Calculated properties

Within r²SCAN+rVV10, sulfur (S) (P3121, No. 152) is found to have a m_e* of 1.50 m0. Rb2ReI2Cl4 (C2/m, No. 12) was studied in r²SCAN+rVV10, where its m_e* equals 11.00 m0. LiAm(CO3)2 (C2/c, No. 15) was studied in r2SCAN, where its m_e* equals 19.00 m0. K2ZrCl4F2 (C2/m, No. 12) was studied in r²SCAN+rVV10, where its m_e* equals 2.40 m0.